{"formula": "V2Co2SiGe", "sg": "P-4m2", "xc": "PET-OMat-S (machine-learned potential)", "mixing enthalpy with respect to F-43m VCoGe and F-43m VCoSi [meV atom⁻¹]": 0.667}